Calculated properties

## β-NaFeO2-type magnesium silicon nitride(100), 10.6 Å thick film
DFT-PBE results
mean distance to the nearest neighbour: 1.789 Å
distance between the film's outermost nuclei: 9.056 Å
shortest distance between two atoms: 1.650 Å

## Al4 As1 Sb3 (space group P-43m)
GW (G0W0 from PBEsol) results
computed band gap: 1.4 eV